GeH(SiH₃)(OH)–SiH₃ + H2O (aqueous Ge–Si cleavage, SiGe cluster model), 3 further explicit waters, in pure water, direct path with no adduct by DLPNO-CCSD(T)/CBS//B3LYP-D4 plus ωB97M-V/SMD solvation (remark: this method missed its lab check; the change with temperature is unreliable; ωB97M-V's barriers for Ge and SiGe are far above those from measured etch rates) → log10 of the Eyring rate constant per bond (s⁻¹) in pure water at 80 °C -15.5, log10 of the Eyring rate constant per bond (s⁻¹) in pure water at 160 °C -11.8
gas-phase dissociative ionization e⁻ + InMe3(C2H4) → InMe3 + C2H4⁺ + 2 e⁻ by r²SCAN-D4//ωB97X-D3(BJ) (remark: not checked against measurements) → 0 K thermochemical threshold energy 10.46 eV
a-InGaZnO₄ (cooling rate 270 K/ps), Zn atom (bonded to 4 O; 3.60 Å from the defect) at interstitial H (charge -1; as H on metal; nearest metals Zn at 1.6 Å, Zn at 1.8 Å, In at 2.7 Å, Zn at 3.2 Å and Zn at 3.6 Å) by DFT (r2SCAN) (remark: not checked against measurements; a learned potential made the glass; the structure isn't a minimum in HSE06; usually not the lowest form at this charge; without the cell's charged background, about 0.2 eV higher per unit of positive charge; with the core hole its sign may differ) → initial-state Zn 1s core-level binding energy shift relative to the Zn average in the defect-free film -0.72 eV, initial-state contribution to the Zn 1s binding energy shift, referenced to the same atom with no defect present 0.00 eV
low-cristobalite SiO₂ (101) facet terminated by single silanols at 4.9/nm², C atom (in C6H15HfN2; bonded to 3 H and N; one of 2 alike) of the adsorbed product of the step O-Hf(NEtMe)3* → O-Hf(NEtMe)(NMeCHMe)* + HNEtMe (earlier: Hf(NEtMe)4 binds at O-H and loses NEtMe as HNEtMe), coverage 0.61 per nm² by HSE06 ΔSCF on r²SCAN+rVV10 geometries (remark: not checked against measurements; the product may have lower forms) → C 1s binding energy shift vs. C bound to 3 H and N in gaseous TEMAH -0.24 eV
an isolated pair of neutral C and Co atoms, lowest electronic state found, relative to the separate atoms by scalar-relativistic r²SCAN (remark: not checked against measurements) → pair interaction energy at an interatomic distance of 0.35 Å 918.3 eV, pair interaction energy at an interatomic distance of 0.4 Å 656.4 eV, pair interaction energy at an interatomic distance of 0.45 Å 475.3 eV, pair interaction energy at an interatomic distance of 0.5 Å 344.2 eV
gas-phase reaction SiMe3(OAc) → SiMe3 + OAc by a collision-limit estimate on ωB97M-V//PBE0-D3(BJ) (remark: not checked against measurements) → upper bound on log10(k∞/s⁻¹) at 200 °C -38.4, upper bound on log10(k∞/s⁻¹) at 300 °C -28.3, upper bound on log10(k∞/s⁻¹) at 400 °C -21.2
H₂O on the Ti-ended clean TiN(111) slab, coverage 1.08 per nm², reacted: split into OH (on Ti) and H (on Ti), 1 O-H bond opened by RPBE (remark: the same calculation in r2SCAN+rVV10 missed its lab check; the slab's magnetism is unchecked; other products may be lower) → reactive adsorption energy from the gas (negative if exothermic) -3.26 eV
Σ29 (520)[001] symmetric tilt grain boundary in bcc Ta by LAK + Landauer transport (remark: the same calculation in r2SCAN missed its lab check) → RA product 0.839 fΩ m², ⟨R⟩, average electron reflection probability 58.4 %, ballistic Landauer conductance per unit area 0.6957 ×10¹⁵ S/m²
RuF* dissociation to Ru* and F* on Ru(0001) at a preadsorbed C coverage of 3.9 nm⁻², 1.02 nm² cell by harmonic transition-state theory on r²SCAN+rVV10//rev-vdW-DF2 (remark: the same calculation in rev-vdW-DF2 missed its lab check on clean surfaces' barriers; the search may have missed a lower arrangement of the layer) → log10 of the forward rate coefficient in s⁻¹ at 200 °C 1.1, log10 of the forward rate coefficient in s⁻¹ at 300 °C 3.1, log10 of the forward rate coefficient in s⁻¹ at 400 °C 4.5, log10 of the backward rate constant in site⁻¹ s⁻¹ at 300 °C and unit coverages 11.2
NH₃* → NH₂* + H* on Ir(111) at a MeCp precoverage of 1.2 nm⁻², 1.61 nm² cell by harmonic transition-state theory on rev-vdW-DF2 (remark: this method missed its lab check on clean surfaces' barriers; any barrier to entering the layer is left out) → log10(reaction probability per collision from the gas) at 300 °C, site blocking by the layer ignored -3.5
antipolar orthorhombic (Pbca) Hf0.5Zr0.5O2 with Te on 6.25% of the cation sites, stress-free, one quasi-random Hf15Zr15Te2O64 cell by r²SCAN+rVV10 (remark: not checked against measurements) → energy relative to the polar orthorhombic Pca2_1 phase -4.8 meV per formula unit
[Ru(OH)₂(H₂O)₄]+ (solvent: water), octahedral, doublet by ωB97M-V/SMD//B3LYP-D4 with no outer waters → highest occupied MO energy -8.914 eV, LUMO level (possibly a diffuse orbital) 0.023 eV, ΔG_solv (implicit solvent) -383.0 kJ/mol, dipole moment about the center of mass 7.36 D
Al,Gd-codoped polar orthorhombic (Pca2_1) Hf₀.₅Zr₀.₅O₂ with Al on 6.25% and Gd on 6.25% of the cation sites and compensating vacancies on 3.12% of the O sites, stress-free, one quasi-random Hf14Zr14Al2Gd2O62 cell by r²SCAN+rVV10 → V/N_cation 33.54 Å3, average anion off-centring along the polar direction, relative to the fluorite sites 0.230 Å
atomic O adlayer on Co(0001), 0.85 nm² cell by rev-vdW-DF2 → φ (coverage 9.4 nm⁻²) 6.44 eV, q_Bader per adsorbate (average, 9.4 nm⁻²) -0.82 e, φ (coverage 11.8 nm⁻²) 6.69 eV, q_Bader per adsorbate (average, 11.8 nm⁻²) -0.78 e, φ (coverage 14.1 nm⁻²) 6.86 eV, q_Bader per adsorbate (average, 14.1 nm⁻²) -0.74 e
the reaction CH3CH(CH3)O* → CH3C(CH3)O* + H* on Si-terminated C49-TiSi2(021) (axes a < c < b) by harmonic transition-state theory on RPBE//rev-vdW-DF2 → log10 of the forward rate coefficient in s⁻¹ at 200 °C -1.9, log10 of the forward rate coefficient in s⁻¹ at 300 °C 0.7, log10 of the forward rate coefficient in s⁻¹ at 400 °C 2.6
m-hafnia, H–F defect pair (Hᵢ–F_{O}), charge 0, on the O site with 3 Hf at 2.04 to 2.14 Å, atom: O with 4 Hf at 2.07 to 2.27 Å, 3.9 Å from the defect by DFT (r2SCAN) → ground-state Bader charge of O -1.34 e, Bader charge difference Δq of O (defective minus pristine crystal) 0.01 e